Calculated properties

Crystal & Symmetry & Functional & Magnetization M [μB per atom] \\
\hline
V2TaNbO8 & Pm & AM05+U & 0.3 \\